Calculated properties

According to GGA-PBEsol, the (11-20) surface plane of CuCo5 (No. 187) (4.9 Å film) has a magnetic moment of 1.47 μ_B/atom.